First-principles data

formula; symmetry; case; functional; remark; result
Sc2Cu2GeSn; P3m1; -; DFT-PBEsol; -; "electronic DOS in a window of about ±0.2 eV centered on the Fermi energy 0.200 states/eV per atom; G_VRH 66.76 GPa; isotropic Young's modulus in the Voigt–Reuss–Hill (VRH) scheme 164.9 GPa; C11 202.6 GPa; C12 83.13 GPa; C13 53.30 GPa"
Ga2NSb; Pmc21; +1.2% uniaxial strain along [100]; optPBE-vdW; -; "electronic DOS in a window of about ±0.2 eV centered on the Fermi energy 0.221 states/eV per atom; strain energy 0.636 meV/atom; uniaxial stress σ (positive in tension) 0.879 GPa"
Nb2CN; Pmmn; -; DFT-HSE06; -; electronic DOS in a window of about ±0.2 eV centered on the Fermi energy 0.354 states/eV per atom
SrPb4; I4/mmm; -; r²SCAN+rVV10; -; electronic DOS in a window of about ±0.2 eV centered on the Fermi energy 0.345 states/eV per atom
Sc2TaNbGe2; P-4m2; -; HISS+SOC; -; electronic DOS in a window of about ±0.2 eV centered on the Fermi energy 0.764 states/eV per atom
YCrSi; P4/nmm, #129; -; DFT (LDA); "not the ground state; doubtful"; electronic DOS in a window of about ±0.2 eV centered on the Fermi energy 1.239 states/eV per atom
CdCuSb2; Amm2, #38; -; MS-PBEl; -; "electronic DOS in a window of about ±0.2 eV centered on the Fermi energy 0.330 states/eV per atom; Fermi velocity averaged over the Fermi surface 10.13 10⁵ m/s"
AlSnSbTe4; R3m; -; DFT-HSE06; -; electronic DOS in a window of about ±0.2 eV centered on the Fermi energy 0.047 states/eV per atom
Co2RuSi2; I4/mmm, #139; biaxially strained by +2% in the (001) plane, cell otherwise fixed; DFT-HSE06; -; "electronic DOS in a window of about ±0.2 eV centered on the Fermi energy 0.224 states/eV per atom; spin polarization around the Fermi energy -34.66 %; largest single-site spin moment (m_max) 1.002 Bohr magnetons; strain energy -70.42 meV/atom; mean biaxial stress (tension positive) 1.224 GPa"
AlSc3Ru2; P4/mmm; on the lattice of MgSc3Ru2; DFT-PBEsol; -; "electronic DOS in a window of about ±0.2 eV centered on the Fermi energy 0.528 states/eV per atom; free-carrier plasma energy averaged over all directions 5.083 eV; basal-plane Drude plasma energy ħω_p 5.186 eV; intraband plasma frequency ωp (E ∥ c) 4.871 eV; bulk resistivity × MFP, directional mean 11.53 10⁻¹⁶ Ω m²; basal-plane ρλ 11.04 10⁻¹⁶ Ω m²"
Au3Si; P63/mmc, #194; -; HSE12s; -; electronic DOS in a window of about ±0.2 eV centered on the Fermi energy 0.284 states/eV per atom
LaPt2ZnSi2; P-3m1, #164; -; OFR2; -; electronic DOS in a window of about ±0.2 eV centered on the Fermi energy 0.448 states/eV per atom
SnSiGe2; P3m1, #156; pressure: 1.5 GPa; DFT-PBEsol; -; electronic DOS in a window of about ±0.2 eV centered on the Fermi energy 0.111 states/eV per atom
TaPd5; Cmmm, #65; (010)-plane biaxial strain: +1.6%; DFT-HSE06; -; "electronic DOS in a window of about ±0.2 eV centered on the Fermi energy 0.366 states/eV per atom; strain energy 5.832 meV/atom; mean biaxial stress (tension positive) 3.639 GPa"
WTi2Si6; C222, #21; -; DFT-r2SCAN; -; "electronic DOS in a window of about ±0.2 eV centered on the Fermi energy 0.261 states/eV per atom; G_VRH 149.2 GPa; isotropic Young's modulus in the Voigt–Reuss–Hill (VRH) scheme 349.6 GPa; ν_VRH 0.171; longitudinal wave velocity of the polycrystalline aggregate 7.900 km/s; polycrystalline shear wave velocity 4.975 km/s"
AuPdSn; P4/nmm, #129; at the lattice parameters of AuInSn; vdW-DF-C09; doubtful: a control may not isolate what it is meant to, or may not be quite as described; electronic DOS in a window of about ±0.2 eV centered on the Fermi energy 0.610 states/eV per atom
Nb2Ga; I4/mmm, #139; -; DFT-PBEsol; -; "electronic DOS in a window of about ±0.2 eV centered on the Fermi energy 0.983 states/eV per atom; Fermi velocity averaged over the Fermi surface 2.895 10⁵ m/s; free-carrier plasma energy averaged over all directions 4.185 eV; basal-plane Drude plasma energy ħω_p 3.518 eV; intraband plasma frequency ωp (E ∥ c) 5.272 eV; bulk resistivity × MFP, directional mean 9.720 10⁻¹⁶ Ω m²"
TiMoIr3Co3; P-4m2, #115; -; DFT-r2SCAN; -; electronic DOS in a window of about ±0.2 eV centered on the Fermi energy 0.547 states/eV per atom
Si5C2Ge3; R3m, #160; pressure: 2 GPa; GFN1-xTB (tight binding); -; electronic DOS in a window of about ±0.2 eV centered on the Fermi energy 0.112 states/eV per atom
Zn2RuGa3; R-3m, #166; -; DFT (LDA); -; electronic DOS in a window of about ±0.2 eV centered on the Fermi energy 0.240 states/eV per atom
ScPt2In; Fm-3m, #225; -; SCAN; -; "electronic DOS in a window of about ±0.2 eV centered on the Fermi energy 0.422 states/eV per atom; Fermi velocity averaged over the Fermi surface 8.220 10⁵ m/s"
Ti3O; R-3c; -; WC; -; electronic DOS in a window of about ±0.2 eV centered on the Fermi energy 0.580 states/eV per atom
SrLaPt2P2; P-3m1, #164; -; DFT-HSE06; -; electronic DOS in a window of about ±0.2 eV centered on the Fermi energy 0.159 states/eV per atom
BaRh2GeP; I4mm, #107; -; DFT-HSE06; -; electronic DOS in a window of about ±0.2 eV centered on the Fermi energy 0.313 states/eV per atom
Nb4Co3Ir; I4/mmm; -4.5% uniaxial strain along [110]; r²SCAN+SOC; -; "electronic DOS in a window of about ±0.2 eV centered on the Fermi energy 0.936 states/eV per atom; strain energy 7.048 meV/atom; uniaxial stress σ (positive in tension) -3.163 GPa"
CrRh2; P63/mmc, #194; (11-20)-plane biaxial strain: +2%; r²SCAN+rVV10; -; "electronic DOS in a window of about ±0.2 eV centered on the Fermi energy 0.781 states/eV per atom; strain energy 17.53 meV/atom; mean biaxial stress (tension positive) 10.51 GPa"
Zr2CrAu; Fm-3m, #225; at the lattice parameters of Zr2MoAu; HSE12s; -; "electronic DOS in a window of about ±0.2 eV centered on the Fermi energy 0.660 states/eV per atom; spin polarization around the Fermi energy -17.33 %; largest single-site spin moment (m_max) 4.130 Bohr magnetons"
BaMg3; Pmmm, #47; -; MS-PBEl; -; electronic DOS in a window of about ±0.2 eV centered on the Fermi energy 0.790 states/eV per atom
YScNi2Al4; Amm2; -; HISS+SOC; -; electronic DOS in a window of about ±0.2 eV centered on the Fermi energy 0.303 states/eV per atom
ZrIrPtAu; Pmmm; -; DFT-HSE06; -; "electronic DOS in a window of about ±0.2 eV centered on the Fermi energy 0.092 states/eV per atom; G_VRH 108.4 GPa; isotropic Young's modulus in the Voigt–Reuss–Hill (VRH) scheme 281.5 GPa; ν_VRH 0.299; longitudinal wave velocity of the polycrystalline aggregate 4.691 km/s; polycrystalline shear wave velocity 2.513 km/s"
CaSr3Zn2; P4mm, #99; -; WC; -; electronic DOS in a window of about ±0.2 eV centered on the Fermi energy 0.813 states/eV per atom
CuSiP2; I-42d, #122; at the lattice parameters of CuGeP2; DFT-HSE06; -; electronic DOS in a window of about ±0.2 eV centered on the Fermi energy 0.486 states/eV per atom